{"formula": "Co2FeSi(110) grown on InGaP2(100) [zincblende (110)]", "xc": "r²SCAN+rVV10", "smallest cross-interface atomic separation [angstrom]": 2.24, "dipole potential step across the interface [eV]": 0.61}
{"formula": "amorphous B1O1.29N0.14 on monolayer MoSe2", "xc": "dielectric-dependent PBE0", "remark": "a learned potential made the glass; this method failed its lab check", "calculated Eg of the dielectric [eV]": 9.323}